Crystal, Symmetry, Case, Theory, Remark, Result
Pd2Ni3, C2/m, "(100) surface, 11.2 Å film", r2SCAN, -, density of states within about 0.2 eV of the Fermi level 0.911 states/eV per atom; spin polarisation near the Fermi level -69.60 %; largest spin moment on one atom 1.001 μB
Ni1 Si1, -, "(001) slab, ~8 Å thick, outermost Si replaced by Al", PBEsol, doubtful, density of states within about 0.2 eV of the Fermi level 0.350 states/eV per atom